Simulation summary

Formula & Symmetry & Method & Remark & Calculated electron–hole binding energy counted in the optical gap E$_{opt}$ [eV] \\
\hline
chalcopyrite magnesium silicon arsenide & - & the Wannier-Mott model (on r2SCAN's masses and permittivity) & by the Wannier-Mott model & 0.03 \\
InGa3N4 & Cm & the Wannier-Mott model (on r2SCAN's masses and permittivity) & by the Wannier-Mott model & 0.04 \\
orthorhombic distrontium silicide & - & the Wannier-Mott model (on r2SCAN's masses and permittivity) & by the Wannier-Mott model & 0.01 \\
lanthanum gold sulfide (LaAuS$_2$) & Pnnm, orthorhombic & the Wannier-Mott model (on r2SCAN's masses and permittivity) & by the Wannier-Mott model & 0.07 \\